| Crystal | Symmetry | System | Theory | Remark | Result |
|---|---|---|---|---|---|
| alpha-Al2O3 | R-3c | N on O's site next to interstitial Cu | HSE | N_O–Cu_i(+5) may not be converged | metastable (5+/4+) level relative to the valence band maximum 0.19 eV; metastable (5+/4+) level's depth below the conduction band minimum 7.91 eV |
| C12H12F4O8Zn(01-1) slab | P-1 | top layer a half-occupied layer of H, then H | r2SCAN+rVV10 | - | outward shift δz of outer H atoms with respect to mid-slab -0.01 Å |
| anatase TiO2 | - | vacancy-assisted diffusion of substitutional Si on Ti sites, -4 charge state | r²SCAN | this method missed its lab check | Em along [1 0 0] 2.23 eV |
| Sn4Te3Se | Cmmm | (001) surface, ending in half a plane of Sn2Te2 over Sn2TeSe | r2SCAN+rVV10 | - | scalar surface stress ½ Tr f (positive if tensile) 0.2 N/m |